{"compound": "Ca2VN3", "space_group": "#36", "system": "C dopant on a N site (C_N) (4-fold site), substitution level 1/18", "method": "HSE06 hybrid DFT", "unit-cell edge length a [Å]": 10.95, "lattice constant b [Å]": 6.380, "lattice parameter c [Å]": 5.190, "mean dopant–neighbour distance over the 2 closest atoms [Å]": 1.895, "volumetric strain based on volume per atom [%]": 0.864}
{"compound": "RuPd7", "space_group": "#225", "system": "neutral Pd monovacancy (V_Pd) (next to 12 Pd), 32-atom simulation cell", "method": "r2SCAN meta-GGA", "average nearest-neighbor outward relaxation at the defect site [Å]": -0.041, "largest displacement of a host atom [Å]": 0.041}
{"compound": "Na3Mn2SbO6", "space_group": "#12", "system": "Pb dopant on a Mn site (Pb_Mn), substitution level 1/6", "method": "DFT-LDA", "M_tot per cell [μB]": 5, "highest spin magnetic moment among all atomic sites [μB]": 4.732}
{"compound": "Hf2Pt3S7Se3", "system": "atomically thin sheet", "method": "r2SCAN meta-GGA", "remark": "doubtful", "CBM depth below vacuum [eV]": 4.73}